## Cu3CoS4 (I-42m)
DFT-r2SCAN results
copper 3d density of states at the Fermi energy per eV per copper atom: 0.56
cobalt 3d density of states at the Fermi energy per eV per cobalt atom: 1.17
sulfur 3p density of states at the Fermi energy per eV per sulfur atom: 0.72

## NaZn13 (Fm-3c)
DFT-r2SCAN results
zinc 3d density of states at the Fermi energy per eV per zinc atom: 0.002

## TaNb2Ir3 (P4/mmm)
DFT-r2SCAN results
tantalum 5d density of states at the Fermi energy per eV per tantalum atom: 0.88
niobium 4d density of states at the Fermi energy per eV per niobium atom: 0.91
iridium 5d density of states at the Fermi energy per eV per iridium atom: 0.39

## FeRu3Si2 (P4/mmm)
DFT-r2SCAN results
iron 3d density of states at the Fermi energy per eV per iron atom: 0.50
ruthenium 4d density of states at the Fermi energy per eV per ruthenium atom: 0.30
silicon 3p density of states at the Fermi energy per eV per silicon atom: 0.088

## SrBi2As2 (R-3m)
r²SCAN+rVV10 results
strontium 4d density of states at the Fermi energy per eV per strontium atom: 0.11
bismuth 6s density of states at the Fermi energy per eV per bismuth atom: 0.023
bismuth 6p density of states at the Fermi energy per eV per bismuth atom: 0.34
arsenic 4s density of states at the Fermi energy per eV per arsenic atom: 0.049
arsenic 4p density of states at the Fermi energy per eV per arsenic atom: 0.24

## Ti2FeAl3 (P63/mmc)
DFT-r2SCAN results
titanium 3d density of states at the Fermi energy per eV per titanium atom: 1.32
iron 3d density of states at the Fermi energy per eV per iron atom: 0.88
aluminum 3p density of states at the Fermi energy per eV per aluminum atom: 0.13

## Ba2InBi2 (Cmc21)
r²SCAN+rVV10 results
barium 5d density of states at the Fermi energy per eV per barium atom: 0.23
indium 5s density of states at the Fermi energy per eV per indium atom: 0.33
indium 5p density of states at the Fermi energy per eV per indium atom: 0.21
bismuth 6s density of states at the Fermi energy per eV per bismuth atom: 0.040
bismuth 6p density of states at the Fermi energy per eV per bismuth atom: 0.33

## PdSnSb (P21/c)
DFT-r2SCAN results
palladium 4d density of states at the Fermi energy per eV per palladium atom: 0.11
tin 5s density of states at the Fermi energy per eV per tin atom: 0.045
tin 5p density of states at the Fermi energy per eV per tin atom: 0.16
antimony 5s density of states at the Fermi energy per eV per antimony atom: 0.035
antimony 5p density of states at the Fermi energy per eV per antimony atom: 0.21

## Ba2Sr6Cu3Co5O24 (P2)
r²SCAN+U results
barium 5d density of states at the Fermi energy per eV per barium atom: 0.021
strontium 4d density of states at the Fermi energy per eV per strontium atom: 0.021
copper 3d density of states at the Fermi energy per eV per copper atom: 0.46
cobalt 3d density of states at the Fermi energy per eV per cobalt atom: 0.20
oxygen 2p density of states at the Fermi energy per eV per oxygen atom: 0.54

## NiZn3 (P63/mmc)
DFT-r2SCAN results
nickel 3d density of states at the Fermi energy per eV per nickel atom: 0.56
zinc 3d density of states at the Fermi energy per eV per zinc atom: 0.009

## ScTa5C4 (C2/m)
DFT-r2SCAN results
scandium 3d density of states at the Fermi energy per eV per scandium atom: 0.14
tantalum 5d density of states at the Fermi energy per eV per tantalum atom: 0.51
carbon 2p density of states at the Fermi energy per eV per carbon atom: 0.091

## SrIn2As (Amm2)
r²SCAN+rVV10 results
strontium 4d density of states at the Fermi energy per eV per strontium atom: 0.23
indium 5s density of states at the Fermi energy per eV per indium atom: 0.081
indium 5p density of states at the Fermi energy per eV per indium atom: 0.32
arsenic 4s density of states at the Fermi energy per eV per arsenic atom: 0.021
arsenic 4p density of states at the Fermi energy per eV per arsenic atom: 0.20

## Sr3Ta5O15 (P4/mbm)
DFT-r2SCAN results
strontium 4d density of states at the Fermi energy per eV per strontium atom: 0.013
tantalum 5d density of states at the Fermi energy per eV per tantalum atom: 0.44
oxygen 2p density of states at the Fermi energy per eV per oxygen atom: 0.013

## Bi2FePd3O8 (P-1)
r²SCAN+U results
bismuth 6s density of states at the Fermi energy per eV per bismuth atom: 0.038
bismuth 6p density of states at the Fermi energy per eV per bismuth atom: 0.023
iron 3d density of states at the Fermi energy per eV per iron atom: 0.11
palladium 4d density of states at the Fermi energy per eV per palladium atom: 0.43
oxygen 2p density of states at the Fermi energy per eV per oxygen atom: 0.17

## TaV2Ir (P42/mmc)
DFT-r2SCAN results
tantalum 5d density of states at the Fermi energy per eV per tantalum atom: 0.34
vanadium 3d density of states at the Fermi energy per eV per vanadium atom: 0.64
iridium 5d density of states at the Fermi energy per eV per iridium atom: 0.23

## Tl3Mg2SbTe6 (C2/m)
r²SCAN+rVV10 results
thallium 6s density of states at the Fermi energy per eV per thallium atom: 0.35
thallium 6p density of states at the Fermi energy per eV per thallium atom: 0.077
antimony 5s density of states at the Fermi energy per eV per antimony atom: 0.26
antimony 5p density of states at the Fermi energy per eV per antimony atom: 0.12
tellurium 5s density of states at the Fermi energy per eV per tellurium atom: 0.008
tellurium 5p density of states at the Fermi energy per eV per tellurium atom: 0.66

## Sc2PdGa (P4/mmm)
DFT-r2SCAN results
scandium 3d density of states at the Fermi energy per eV per scandium atom: 0.55
palladium 4d density of states at the Fermi energy per eV per palladium atom: 0.19
gallium 4s density of states at the Fermi energy per eV per gallium atom: 0.035
gallium 4p density of states at the Fermi energy per eV per gallium atom: 0.28

## Y3RhAg2 (Cmmm)
DFT-r2SCAN results
yttrium 4d density of states at the Fermi energy per eV per yttrium atom: 0.75
rhodium 4d density of states at the Fermi energy per eV per rhodium atom: 0.37
silver 4d density of states at the Fermi energy per eV per silver atom: 0.068

## YPd7Ga2 (I4/mmm)
DFT-r2SCAN results
yttrium 4d density of states at the Fermi energy per eV per yttrium atom: 0.23
palladium 4d density of states at the Fermi energy per eV per palladium atom: 0.061
gallium 4s density of states at the Fermi energy per eV per gallium atom: 0.080
gallium 4p density of states at the Fermi energy per eV per gallium atom: 0.16

## Pd5B (Cm)
DFT-r2SCAN results
palladium 4d density of states at the Fermi energy per eV per palladium atom: 0.55
boron 2p density of states at the Fermi energy per eV per boron atom: 0.17

## CeMg12 (I4/mmm)
DFT-r2SCAN results
cerium 5d density of states at the Fermi energy per eV per cerium atom: 1.11
cerium 4f density of states at the Fermi energy per eV per cerium atom: 0.52

## Na2Li3IrO6 (C2/m)
DFT-r2SCAN results
iridium 5d density of states at the Fermi energy per eV per iridium atom: 1.37
oxygen 2p density of states at the Fermi energy per eV per oxygen atom: 0.42

## ordered CaGa1.5Al0.5 (Cm)
DFT-r2SCAN results
calcium 3d density of states at the Fermi energy per eV per calcium atom: 0.25
gallium 4s density of states at the Fermi energy per eV per gallium atom: 0.055
gallium 4p density of states at the Fermi energy per eV per gallium atom: 0.18
aluminum 3p density of states at the Fermi energy per eV per aluminum atom: 0.20

## Sc6SbTe2 (Pnma)
DFT-r2SCAN results
scandium 3d density of states at the Fermi energy per eV per scandium atom: 0.93
antimony 5s density of states at the Fermi energy per eV per antimony atom: 0.004
antimony 5p density of states at the Fermi energy per eV per antimony atom: 0.039
tellurium 5s density of states at the Fermi energy per eV per tellurium atom: 0.004
tellurium 5p density of states at the Fermi energy per eV per tellurium atom: 0.037